Computed values

freestanding 1L h-BN, recoil ejection of N from the surface, outermost N atom held by 3 N-B bonds to the surface, recoil direction 25° from the outward normal with random open azimuth, 4.06 nm² cell, 0 K
functional: r2SCAN
remark: on a coarse k-mesh that may miss the band edges
calculated bandgap (Eg) of the slab model before recoil momentum is imparted: 5.43 eV